First-principles data

(101) surface of α-cristobalite SiO$_2$ with a single-silanol density of 4.9 nm⁻², surface O atom (bonded to Si, and to Si of the adsorbate; 0.3 Å below the adsorbate-free surface's top heavy atom) beside the adsorbed product of the step O-SiMe2Cl* + O3 → O-SiMeCl(OOOMe)* (earlier: SiMe2Cl2 binds at O-H and loses Cl as HCl), adsorbed at an areal density of 0.61/nm² by r2SCAN+rVV10 (remark: the product may have lower forms) → bonded O–Si distance 1.62 Å, bond length between surface O and adsorbate Si 1.62 Å